Calculated properties

Al2In2PAsSb2 [Cm, #8], -1% uniaxial strain along [100] | PBEsol | strain energy E_s 0.783 meV/atom | uniaxial stress (tension positive) -0.904 GPa
Ba2HoSbO6 [Fm-3m], -1.5% biaxial strain in the (001) plane | PET-OMat-S (machine-learned potential) (remark: not the ground state) | strain energy E_s 6.512 meV/atom | average in-plane stress (σ_xx + σ_yy)/2 (tensile > 0) -4.688 GPa
MnRe3Ga4Si4 [I4mm, #107], +1.5% uniaxial strain along [110] | PBEsol | strain energy E_s 2.651 meV/atom | uniaxial stress (tension positive) 4.431 GPa
YSc2InN4 [P4/mmm, #123], +2% biaxial strain in the (001) plane | LDA | strain energy E_s 11.56 meV/atom | average in-plane stress (σ_xx + σ_yy)/2 (tensile > 0) 7.460 GPa